First-principles data

fluorine-terminated m-HfO₂(001) with a bridging F density of 7.6 nm⁻², surface O atom (bonded to 2 Hf, and to B of the adsorbate; 0.2 Å below the adsorbate-free surface's top heavy atom) beside intact adsorbed BF3, areal coverage of 0.95 per square nanometer; r2SCAN ΔSCF on r2SCAN+rVV10 geometries (remark: its lab check passed, but had no case like this; one of several forms of this termination; the surface is metastable, as it has a lower form); O 1s binding energy (referenced to the vacuum level of the adsorbate-free surface, calibrated to one measured line): 537.49 eV; O 1s binding energy shift relative to the substrate peak: 1.06 eV; O 1s core-level shift excluding final-state screening, relative to the same line of the substrate: 0.22 eV; O 1s core-level shift from the substrate line (final-state part only): 0.84 eV
(101)-oriented α-cristobalite SiO₂ with a single-silanol surface concentration of 4.9 × 10¹⁴ cm⁻², surface O atom (bonded to Si, and to Si of the adsorbate; 0.3 Å below the adsorbate-free surface's top heavy atom) beside the adsorbed product of the step O-H* + SiMe(OMe)3 → O-SiMe(OMe)2* + MeOH, areal coverage of 0.61 per square nanometer; HSE06 ΔSCF on r2SCAN+rVV10 geometries (remark: its lab check passed, but had no case like this; the product may have lower forms); O 1s binding energy (referenced to the vacuum level of the adsorbate-free surface, calibrated to one measured line): 538.06 eV; O 1s binding energy shift relative to the substrate peak: 0.11 eV